According to r2SCAN+rVV10, the Pd (111)/CoSi (110) interface has an interlayer distance at the interface of 1.44 Å.
According to DFT-r2SCAN, Ba3Nb on amorphous ZrO2 (remark: a learned potential made the glass; this method failed a lab check: effective work function on HfO₂) has an eWF of 3.492 eV.
At the r2SCAN+rVV10 level, R-3 BaSnF6(01-12) on P41212 TeO2(100) shows an ideal work of separation of 0.46 J/m2, a shortest film–substrate distance of 2.48 Å and an interfacial dipole of 0.58 eV.
At the r2SCAN+rVV10 level, the B2 ThTe (110)/MgCu2-type YNi2 (100) interface shows an ideal work of separation of 2.51 J/m2, a shortest film–substrate distance of 2.49 Å and a Φ(ThTe) − Φ(YNi2) of -1.34 eV.
At the r2SCAN with HSE06 band edges level, crystalline NbTiN2 on a-Al2O3 (remark: a learned potential made the glass; doubtful) shows a hole barrier height of 4.889 eV.
According to DFT-r2SCAN, largely disordered NbTl on a-Al2O3, with 2 O/nm² at the interface (remark: a learned potential made the glass; this method failed its lab check) has an eWF of 4.263 eV.
At the r2SCAN with HSE06 band edges level, a film of HfRh3 on AlAs (110) (remark: this method failed its lab check) shows an electron barrier height of 0.98 eV and a hole barrier height of 1.01 eV.
At the r2SCAN+rVV10 level, the rhombohedral perovskite PrAlO3 (10-11)/zircon-type TaBO4 (110) interface shows an ideal work of separation of 1.71 J/m2, a shortest film–substrate distance of 1.87 Å and an interfacial dipole of -2.57 eV.
At the r2SCAN+rVV10 with HSE06 band edges level, cubic YMg (111)/hexagonal MoTe2 (0001) (remark: this method failed a lab check: a barrier's change between two metals on one substrate) shows an electron barrier height of 0.34 eV and a hole barrier height of 0.86 eV.
At the DFT-r2SCAN level, a film of TiB on BP (110) shows an energy per unit interface area of 0.64 J/m2.
According to DFT-r2SCAN, a film of Lu3Si5 on Ga2AsSb (001) has an energy per unit interface area of 0.49 J/m2.
At the r2SCAN+rVV10 with HSE06 band edges level, Pmc21 AlGaN2(010) [wurtzite (10-10)] on Pn-3m Cu2O(111) shows a valence band offset (AlGaN2 relative to Cu2O) of -1.13 eV and a conduction band offset (AlGaN2 relative to Cu2O) of 1.30 eV.